Simulation summary

r2SCAN meta-GGA predicts that the (101) facet of VAl (P4/mmm, No. 123) has a work function φ of 4.6 eV.
r2SCAN meta-GGA predicts that the (001) facet of Hf₂Cr₂C₃ (C2/m, No. 12) has a work function φ of 3.9 eV.
r2SCAN meta-GGA gives the (110) surface of Zr3Ru (P4/mmm) a work function φ of 3.9 eV.
r2SCAN meta-GGA predicts that the (301) surface of Rh4Pd5 (I4/mmm) has a work function φ of 5.2 eV.